Calculated properties

We ran r2SCAN shifted to the HSE06 gap on GaNi2Zr2Sb [I-42d] and found that its refractive index extrapolated to infinite wavelength is 4.51, its ε_inf is 20.3, its n(589 nm) is 4.61, its birefringence Δn at long wavelengths is 0.008, its birefringence at a wavelength of 589 nm is 0.423 and its lowest photon energy with direct absorption coefficient α_dir ≥ 1 μm⁻¹ is 0.84 eV. When Al3Ca3SbSi2O14 [P321] is calculated with r2SCAN meta-GGA, the silicon 3p occupation number per atom is 0.9, the barycentre of the filled part of the Si 3p band referenced to the valence band edge Ev is -3.84 eV, the oxygen 2p occupation number per atom is 5.2 and the barycentre of the filled part of the O 2p band referenced to the valence band edge Ev is -2.17 eV. We ran r2SCAN shifted to the HSE06 gap on Li2CaTa2O7 [I4/mmm] and found that its ordinary index no at 589 nm (E ⊥ c) is 2.03 and its c-axis refractive index at 589 nm is 2.06. We ran r2SCAN meta-GGA on Bi2AuPd2 [C2/m] and found that its absorptive part of the interband relative permittivity at 0.5 eV is 88, its absorptive part of the interband relative permittivity at 0.75 eV is 55, its absorptive part of the interband relative permittivity at 1 eV is 44, its absorptive part of the interband relative permittivity at 1.25 eV is 34, its absorptive part of the interband relative permittivity at 1.5 eV is 30 and its absorptive part of the interband relative permittivity at 2 eV is 24. When C24H26Co [P-1] is calculated with r2SCAN+rVV10 shifted to the HSE06 gap, the RI at 589 nm (vibration direction 52° from b) is 1.75, the principal index of refraction at λ = 589 nm with vibration direction 38° from c is 1.86 and the RI at 589 nm (vibration direction 49° from b) is 2.07. When CoSF [P2/m] is calculated with r2SCAN meta-GGA, the main component Vzz of the EFG tensor at S is 20.4 ×10²¹ V/m², the S quadrupolar asymmetry parameter ηQ is 0.09, the S quadrupolar coupling constant CQ (absolute value) is 34.3 MHz, the frequency of the uppermost S NQR line is 17.2 MHz, the main component Vzz of the EFG tensor at F is -8.14 ×10²¹ V/m² and the F quadrupolar asymmetry parameter ηQ is 0.15. We ran r2SCAN meta-GGA on CuAgAu4Zn2 [R-3m] and found that its copper 3d occupation number per atom is 9.8, its normalized first moment of the occupied Cu 3d projected density of states about EF is -2.57 eV, its silver 4d occupation number per atom is 9.9, its normalized first moment of the occupied Ag 4d projected density of states about EF is -4.88 eV, its gold 5d occupation number per atom is 9.8 and its normalized first moment of the occupied Au 5d projected density of states about EF is -4.80 eV. When RbBaDyBr6 [P-31c] is calculated with r2SCAN+rVV10, the first-neighbor distance r(Dy–Br) is 2.79 angstrom, the first-neighbor distance r(Ba–Br) is 3.21 angstrom and the first-neighbor distance r(Rb–Br) is 3.38 angstrom. We ran r2SCAN meta-GGA on RuTlKF6 [I-4m2] and found that its density of states effective mass for electrons is 45 m_e, its conduction band effective density of states Nc at 300 K is 7.6e+21 per cm³, its energy difference from the first conduction band to the next with the same spin is 0.00 eV, its hole mass is 22 m_e, its mh* (DOS) is 14 m_e and its hole effective density of states (Nv) at 300 K is 1.3e+21 per cm³. When Zr4Li3F19 [P-1] is calculated with r2SCAN meta-GGA, the elastic stiffness C45 is 0.4 GPa, the elastic stiffness C46 is -8.9 GPa and the elastic stiffness C56 is -8.9 GPa. We ran r2SCAN+rVV10 on Sr2SnN [Cmcm] and found that its 400–700 nm absorption cross section per volume of a sphere in water in the small-particle limit is 24 μm²/μm³ and its 700–1350 nm absorption cross section per volume of a sphere in water in the small-particle limit is 6.2 μm²/μm³. We ran r2SCAN meta-GGA on CsC2N5 [C2/c] and found that its density of states effective mass for electrons is 6.6 m_e, its conduction band effective density of states Nc at 300 K is 4.3e+20 per cm³, its energy separation to the next conduction band is 0.17 eV, its hole mass is 7.8 m_e, its mh* (DOS) is 9.4 m_e and its hole effective density of states (Nv) at 300 K is 7.3e+20 per cm³. We ran r2SCAN meta-GGA on Zr5PtSb3 [P63/mcm] and found that its resistivity–mean free path product along the worst axis is 41.8 ×10⁻¹⁶ Ω m². We ran r2SCAN meta-GGA on Zn4Ag2Ca3 [C2/m] and found that its real part of the relative permittivity at 633 nm is -13 and its imaginary relative permittivity (2nk) at 633 nm is 7.2. When Pd3Ca [I4/mmm] is calculated with r2SCAN meta-GGA, the first-neighbor distance r(Ca–Pd) is 2.87 angstrom and the shortest Pd–Pd bond length is 2.88 angstrom. When Ag2ScF6 [Pnnm] is calculated with r2SCAN meta-GGA, the silver 4d occupation number per atom is 9.6, the normalized first moment of the occupied Ag 4d projected density of states about EF is -1.82 eV, the scandium 3d occupation number per atom is 1.0, the normalized first moment of the occupied Sc 3d projected density of states about EF is -4.50 eV, the fluorine 2p occupation number per atom is 5.6 and the normalized first moment of the occupied F 2p projected density of states about EF is -3.88 eV. When In6HfSc [P4/mmm] is calculated with r2SCAN meta-GGA, the real part of the relative permittivity at 633 nm is -8.6 and the imaginary relative permittivity (2nk) at 633 nm is 29. We ran r2SCAN meta-GGA on Hf2FeGe2 [C2/m] and found that its net spin moment is 0.00 μ_B/atom. When elpasolite ULiCs2Cl6 is calculated with r2SCAN+U, the formation energy per atom is -2.27 eV atom⁻¹. We ran r2SCAN meta-GGA on Pt2Pd7Ba3 [R-3m] and found that its average Bader volume per Ba atom is 23.3 Å³, its average Bader volume per Pd atom is 19.5 Å³ and its average Bader volume per Pt atom is 19.9 Å³. When Y4GeBi2Se [P2/m] is calculated with r2SCAN+rVV10, the formation energy per atom is -1.36 eV atom⁻¹. When C15H20N2O2 [C2] is calculated with r2SCAN with spin–orbit coupling, the valence-band spin splitting is 0.00 meV and the spin splitting ΔCB is 0.00 meV. We ran r2SCAN meta-GGA on Sn3Ag4Ba2Ge [P-4m2] and found that its atomic volume is 26.1 Å³ per atom. When MgZr7H16 [Fm-3m] is calculated with r2SCAN meta-GGA, the first-neighbor distance r(Mg–H) is 2.06 angstrom and the first-neighbor distance r(Zr–H) is 2.07 angstrom. When wolframite-type ReMnO4 is calculated with r2SCAN+U, the first-neighbor distance r(Re–O) is 1.80 angstrom and the first-neighbor distance r(Mn–O) is 2.12 angstrom. We ran r2SCAN meta-GGA on Sc4Y2C3S3 [C2/c] and found that its density of states effective mass for electrons is 0.87 m_e, its conduction band effective density of states Nc at 300 K is 2e+19 per cm³, its energy separation to the next conduction band is 0.44 eV, its hole mass is 0.44 m_e, its mh* (DOS) is 0.67 m_e and its hole effective density of states (Nv) at 300 K is 1.4e+19 per cm³. We ran r2SCAN+U on W2AcCsO7 [P4/mmm] and found that its atomic volume is 15.7 Å³ per atom. When Tc2ReN [P-6m2] is calculated with r2SCAN meta-GGA, the reflectance trough wavelength is 720 nm and the dip reflectance is 51 %. We ran r2SCAN+rVV10 shifted to the HSE06 gap on USr2Rb2S6 [C2/m] and found that its index of refraction at 589 nm almost perpendicular to the ab-plane is 2.16, its refractive index at 589 nm for light polarized at 7° to a is 2.27 and its index of refraction along b at a wavelength of 589 nm is 2.30. We ran r2SCAN meta-GGA on AlAgSc [P63/mmc] and found that its absorptive part of the interband relative permittivity at 0.5 eV is 10, its absorptive part of the interband relative permittivity at 0.75 eV is 4.6, its absorptive part of the interband relative permittivity at 1 eV is 29, its absorptive part of the interband relative permittivity at 1.25 eV is 26, its absorptive part of the interband relative permittivity at 1.5 eV is 25 and its absorptive part of the interband relative permittivity at 2 eV is 10. We ran r2SCAN meta-GGA on Sr2ScAu4Ga3 [P-4m2] and found that its absorptive part of the interband relative permittivity at 3 eV is 6.5 and its absorptive part of the interband relative permittivity at 5 eV is 5.1. We ran r2SCAN+rVV10 on C18H24Au2Cl2N8P2 [P-1] and found that its calculated Eg^dir is 3.79 eV and its calculated electronic band gap Eg with SOC included is 3.68 eV.